K2PtCl6-type Rb2HfCl6
functional: r2SCAN+rVV10
magnetic moment per atom: 0.00 μ_B/atom